{"formula": "diffusion of the interstitial O in bulk NiSi2", "xc": "r²SCAN", "remark": "this method missed its lab check", "migration barrier Em [eV]": 0.96}
{"formula": "zinc blende CdTe", "sg": "F-43m", "case": "Vac_Te-mediated P_Te diffusion, path: the lowest for long-range travel, charge +1", "xc": "HSE", "remark": "not checked against measurements", "diffusion barrier [eV]": 1.86, "volume of migration, defined as +∂Em/∂p [Å3]": -27.3, "biaxial strain sensitivity of the activation energy for migration, (001) plane, tension positive, signed minimum over orientations [meV/%]": -27, "highest slope of migration energy vs. tensile biaxial strain in the (001) plane among hop orientations [meV/%]": 185, "smallest signed change in migration barrier per unit tensile strain over all orientations, uniaxial stress along [110] [meV/%]": -16, "(∂Em/∂ε)_max over orientations, uniaxial stress along [110], tension positive [meV/%]": 99}
{"formula": "HfC", "sg": "Fm-3m", "case": "Nb migration by the vacancy mechanism, on Hf's site, paired with a vacancy of Hf", "xc": "r²SCAN", "remark": "not checked against measurements; activation energies built on it missed their lab check", "migration energy for three-dimensional diffusion [eV]": 6.22, "E_saddle,max (solute hops) − E_min (solute–vacancy pair) [eV]": 6.22}
{"formula": "diffusion of the pair of substitutional Cu and a vacancy on Ta sites along the (11-22) twin boundary in WC-type TaN", "xc": "GGA-PBEsol", "remark": "not checked against measurements", "migration barrier along [11-2-3] [eV]": 2.51}
{"formula": "orthorhombic ZrSi2", "sg": "Cmcm", "case": "lanthanum diffusion via vacancies, on Si's site, paired with a Si vacancy, axes c < a < b", "xc": "PBEsol on r2SCAN geometries", "remark": "not checked against measurements; activation energies built on it missed their lab check", "migration energy along [100] [eV]": 2.14, "upper estimate of the hopping barrier for two-dimensional migration within the (010) plane [eV]": 2.27, "upper limit on the migration energy for diffusion in all three dimensions [eV]": 3.62}
{"formula": "diffusion of O_i along the (110) twin interface in NiSi (MnP type)", "xc": "GGA-PBEsol", "remark": "not checked against measurements; some host atoms leave their sites in the lowest form", "migration barrier along [001] [eV]": 1.15, "migration barrier along [1-10] [eV]": 1.15, "lowest-direction migration energy relative to bulk [eV]": 0.60, "migration barrier in the easiest direction minus the bulk's, plus the segregation energy [eV]": -0.09}
{"formula": "cubic RuTi", "sg": "Pm-3m", "case": "magnesium diffusion via vacancies, on the Ti sublattice, in a pair with one Ti vacancy", "xc": "r²SCAN", "remark": "not checked against measurements; an upper bound; activation energies built on it missed their lab check", "migration energy for three-dimensional diffusion [eV]": 2.63, "E_saddle,max (solute hops) − E_min (solute–vacancy pair) [eV]": 2.09}
{"formula": "cubic PtAl2", "sg": "Fm-3m", "case": "iron diffusion via vacancies, on the Al sublattice, in a pair with one Al vacancy", "xc": "r²SCAN", "remark": "not checked against measurements; activation energies built on it missed their lab check", "migration energy for three-dimensional diffusion [eV]": 0.99, "E_saddle,max (solute hops) − E_min (solute–vacancy pair) [eV]": 0.89}